First-principles data

formula & system & functional & remark & average interatomic distance in the bonds that stretch [angstrom] \\
\hline
amorphous SiO₂ slab bearing 4.1 OH per square nanometer of surface & band of the Mo-Cl stretch of Cl bonded to Mo (one mode per cell) at the reacting site before the step O-H* + (O)2MoCl3* → (O)3MoCl2* + HCl (earlier: MoCl5 binds at O-H and loses Cl as HCl, then the grafted group loses Cl as HCl to another O-H), cell area 1.5 nm² & GGA-PBEsol & one small patch, and a learned potential made the glass & 2.237 \\